Calculated properties

gas-phase ion-pair formation e⁻ + GaMe3(NH3) → GaMe3⁻ + NH3⁺ + e⁻ / B2GP-PLYP-D3(BJ)//ωB97X-D3(BJ) (remark: not checked against measurements) / thermochemical threshold at 0 K 10.92 eV
tetragonal Pt₅HgP (space group P4/mmm, no. 123), at the r2SCAN equilibrium geometry / PBEsol / vF (Fermi-surface average) 5.67 ×10⁵ m/s
dried a-SiO₂ substrate with strained Si exposed at the surface and free OH at 1.4 groups/nm², GeH4 adsorbed, 1.45 nm² of surface per supercell / r2SCAN+rVV10 (remark: one patch of a glass that a learned potential made; the slab has a lower form) / d(Ge_ads–Si_surf), shortest 3.88 angstrom / net Bader charge of the adsorbed molecule 0.02 e
reaction CH3C(CH2)CHC(CH3)CH2O* → dmpd* + O* on Ru(0001), dmpd: 2,4-dimethylpentadienyl / rev-vdW-DF2 (remark: this method missed its lab check) / barrier height from the adsorbed reactant to the transition state 0.71 eV
clean (100)-oriented TiN surface, reaction RuCp2 → C10H9Ru* + H* (by C-H scission, on the surface's metal atoms; RuCp2 = bis(cyclopentadienyl)ruthenium) at a full inhibitor layer of bis(dimethylamino)dimethylsilane (bound by SiMe2(NMe2)2 → SiC4H12N* + C2H6N*; 1.1 per nm²), less one molecule per cell,, 1.78 nm² slab cell, gas phase at 10 Pa / transition-state theory on optB88-vdW//r2SCAN+rVV10 (remark: not checked against measurements; an unconfirmed saddle; with estimated vibrations) / Arrhenius activation energy of the reaction from the adsorbed state at 250 °C 0.87 eV / log10(k/s⁻¹) from the adsorbed state at 250 °C 4.4 / decadic logarithm of the reaction probability per incident molecule at 250 °C -4.4
Gd-substituted wurtzite Ga₀.₇₅Sc₀.₂₅N (4.17% cation-site substitution), fully relaxed, single Ga₃₄Sc₁₂Gd₂N₄₈ SQS / r2SCAN+rVV10 (remark: not checked against measurements) / a 3.297 angstrom / lattice constant c 5.207 angstrom
cubic Pd (space group Fm-3m, no. 225), under (111)[11-2] shear, all other stress components relaxed / r2SCAN (remark: a lower, probably false magnetic state was set aside) / linear-elastic shear modulus 28.4 GPa
interstitial H in non-crystalline In-Ga oxide of metal ratio In:Ga = 1:1, H sitting 1.92 Å from the Ga it is bonded to, first O neighbour of H at 2.11 Å, defect in the 0 charge state / r2SCAN (remark: a learned potential made the glass) / Bader charge of H -0.08 e
3C polytype of SiC (F-43m) with phosphorus substituting for 3.12% of the carbon at a dopant density of 1.5×10²¹ cm⁻³, neutral dopants on a regular lattice, r2SCAN cell of the dopant-free crystal, SOC off / r2SCAN (remark: not checked against measurements) / rms electron–defect scattering matrix element of the dopant multiplied by supercell volume Ω, for q = 1.44 Å⁻¹ at 0.00 eV from the conduction band edge 61 eV Å³
freestanding ZrO₂ membrane with (110) faces and 3 cation layers, derived from the cubic Fm-3m polymorph, clean slab with symmetry constraints / r2SCAN on r2SCAN+rVV10 geometries (remark: not checked against measurements) / E(parent bulk) − E(monoclinic P21/c bulk) 167.6 meV per cation
tetragonal Zr₂Si (space group I4/mcm, no. 140), interstitial Si, lowest-energy non-dumbbell interstitial found, in an open site / r2SCAN + dilute-defect thermodynamics with r2SCAN vibrations (remark: not checked against measurements; uses lower magnetic states in which it wasn't relaxed) / lg cd at thermal equilibrium, 400 °C, stoichiometric material, cd per lattice site -27.6 / base-10 logarithm of the equilibrium number of defects per lattice site at 400 °C in off-stoichiometric material with 0.2 at.% excess silicon -17.3 / base-10 logarithm of the equilibrium number of defects per lattice site at 400 °C in off-stoichiometric material with 0.2 at.% excess zirconium -41.5
a-HfO₂ with an OH site density of 6.7 sites/nm², reaction O-H* + Ru(tmm)(CO)3 → O-Ru(CO)3(tmm·H)* (Ru(tmm)(CO)3 = tricarbonyl(trimethylenemethane)ruthenium) at a full inhibitor layer of trimethoxy(propyl)silane (bound by Si(nPr)(OMe)3 + H* → SiC5H13O2* + CH4O; 2.5 per nm²), 1.19 nm² slab cell, gas phase at 10 Pa / transition-state theory on r2SCAN+rVV10 (remark: not checked against measurements; from a constrained structure, not a true saddle; one patch of a glass that a learned potential made; with estimated vibrations) / log10 of the pre-exponential factor for the reaction from the adsorbed state in s⁻¹ at 250 °C 11.9 / log10(k/s⁻¹) from the adsorbed state at 250 °C -23.6
dissociation of Al(N(CH₃)₂)I* into Al(N(CH₃)₂)* and I* on Al/Sc-terminated Al₃Sc(111) / harmonic transition-state theory on rev-vdW-DF2 (remark: this method missed its lab check on barriers) / log10 of the forward rate constant in s⁻¹ at 200 °C 11.0 / log10 of the forward rate constant in s⁻¹ at 300 °C 11.5 / log10 of the forward rate constant in s⁻¹ at 400 °C 11.9 / log10 of the reverse rate constant in s⁻¹ at 300 °C, per site at unit coverages 10.9
Si₃N₄/Si(001) stack, Si atom (bonded to 4 Si at 2.34 to 2.36 Å; 2.6 Å from the defect's centre; 7.8 Å into the Si from the interface) at interstitial H (charge -1; 8.1 Å into the Si from the interface) in a stack / PBEsol ΔSCF on HSE06 geometries (remark: atoms' shifts narrowly missed their lab check; one small model of the interface; the frozen core made Si's shifts 12% too large in test molecules) / Si 2p binding energy shift with respect to the average in the interior of defect-free silicon -0.41 eV / initial-state Si 2p CLS vs. the mean line of the defect-free Si interior -0.37 eV / Si 2p XPS shift, screening part (ref. average peak position inside defect-free silicon) -0.04 eV
monoclinic Ga₂O₃, K incorporated on the Ga sublattice, lowest formation energy configuration for each q / DD-r2SCAN (remark: not checked against measurements) / minimum eigenvalue of the elastic dipole tensor P(q = -2), electron chemical potential at the VBM (positive for a defect that expands the host) 18.0 eV / median eigenvalue of Pij for q = -2 and EF = Ev (positive = lattice expansion) 20.5 eV / largest principal elastic dipole component, q = -2, Fermi level referenced to and set at the VBM (positive sign for lattice dilation) 27.1 eV
cubic NiSi₂ (space group Fm-3m, no. 225), freestanding (100) thin film (t = 1.26 nm), 9 atomic planes, both outermost planes Si, [001] transport at 300 K / RPBE on rescaled r2SCAN geometries (remark: not checked against measurements) / conductance per unit width in the ballistic limit (Fermi energy shifted by -0.2 eV) 12.4 G₀/nm / conductance per unit width in the ballistic limit (Fermi energy shifted by -0.1 eV) 12.6 G₀/nm / conductance per unit width in the ballistic limit (Fermi energy shifted by +0.1 eV) 12.2 G₀/nm / conductance per unit width in the ballistic limit (Fermi energy shifted by +0.2 eV) 11.7 G₀/nm
β-Si3N4(0001) with 6.0 F and 6.0 NH per nm², after adsorbing 4.0 HF per nm², removal of one surface atom as SiF4(g), 1.50 nm² cell / RPBE//r2SCAN+rVV10 (remark: not checked against measurements; a rebuilt layer, which a real surface needn't reach; an upper bound) / energy cost of removal at the easiest site found, with any ligands abstracted from the surface 1.60 eV
H-terminated Si(110) (apart from the reaction site), band of the bend of GeH bonded to three Si (2 modes per cell) at the reacting site before the step Cl* + H* → HCl(g) (at two bonded surface atoms (Si-Cl and Ge-H)), computational cell 1.3 nm² in area / PBEsol (remark: not checked against measurements) / per-cell infrared absorption intensity for light polarized normal to the surface 1.0 km/mol
gaseous WOF4(PH3) / PBE0-D3(BJ) / W-O internuclear separation (center-ligand) 1.672 angstrom / W-F internuclear separation (center-ligand) 1.854 angstrom / W-P internuclear separation (center-ligand) 2.951 angstrom / partial charge on the central W from IAO population analysis 2.21 e / atoms-in-molecules (AIM) charge of the central W atom 3.26 e
gaseous B(nPr)Cl2 / PBE0-D3(BJ) / B-C internuclear separation (center-ligand) 1.555 angstrom / B-Cl internuclear separation (center-ligand) 1.754 angstrom / partial charge on the central B from IAO population analysis 0.24 e / atoms-in-molecules (AIM) charge of the central B atom 2.02 e
interstitial Ru atom in Si-rich hydrogenated amorphous silicon nitride (a-SiN:H) containing 13 at.% H, net charge 0, mean of per-cell minimum-energy sites / r2SCAN (remark: not checked against measurements; the glass is a bond-switching model) / E_sol vs. bulk Ru 0.48 eV / incorporation energy relative to an isolated Ru atom -5.79 eV
extra Cu atom in fluorosilicate glass (SiOF) with 7% F, charge -1, Fermi level at the gap centre, ⟨lowest-energy site⟩ averaged over the simulation cells / r2SCAN (remark: not checked against measurements; the glass is a bond-switching model) / E_sol vs. bulk Cu 4.68 eV / incorporation energy relative to an isolated Cu atom 0.79 eV
a 5-atom Al cluster on θ-TaN(0001), with a full layer of NH in the places of the next N, unreacted with the surface / RPBE (remark: the same calculation in r2SCAN+rVV10 missed its lab check; an idealized termination; the flat form isn't level) / energy of the heaped or upright form less the flat-lying form -2.67 eV
polar Pca2₁ Hf₀.₅Zr₀.₅O₂ containing Ca on 3.12% of cation sites together with compensating O-site vacancies on 1.56% of O sites, lattice-matched to the polar phase's (111) plane under +1% biaxial strain, own minimum-energy orientation, cation disorder from a single Zr₁₆Hf₁₅CaO₆₃ SQS / PBEsol (remark: not checked against measurements) / total energy difference with respect to the Pca2_1 ferroelectric film 0.0 meV per formula unit